| crystal | space group | method | energy of the lowest plasmon for the best-conducting or the mean polarisation [eV] |
|---|---|---|---|
| Mg5Hg3 | No. 193 | r2SCAN, for the best-conducting or the mean polarisation | 10.52 |